r2SCAN+rVV10 gives Rb2BaGeTe4 in P213 a formation energy of -1.06 eV atom⁻¹. r2SCAN+D4 predicts that HgBi2Te4 in R-3m has a formation energy of -0.20 eV atom⁻¹. r2SCAN meta-GGA gives MgGe in P4/mmm a formation energy of -0.04 eV atom⁻¹. r2SCAN meta-GGA predicts that TiOF in P4/mmm has a formation energy of -3.38 eV atom⁻¹. r2SCAN meta-GGA gives Al7Ni6Tb2LiSi2 in Cmmm a formation energy of -0.63 eV atom⁻¹. r2SCAN meta-GGA predicts that K3Sb7O9S3 in P63 has a formation energy of -1.34 eV atom⁻¹. r2SCAN+U predicts that V7IrO16 in Cmmm has a formation energy of -2.27 eV atom⁻¹. r2SCAN meta-GGA predicts that Hf3ON3 in Pm-3m has a formation energy of -1.69 eV atom⁻¹. DFT (PBEsol) gives Sc4CaB4ON2 in P-3m1 a formation energy of -1.53 eV atom⁻¹. r2SCAN meta-GGA predicts that CaHfNi2Sb2 in P-4m2 has a formation energy of -0.76 eV atom⁻¹. r2SCAN+rVV10 gives PdS in P42/mmc a formation energy of -0.44 eV atom⁻¹. Experiment gives PdS (P42/m) a formation enthalpy of -75 kJ/mol. r2SCAN+U gives Cu7Ba5K7O12 in Cm a formation energy of -1.69 eV atom⁻¹.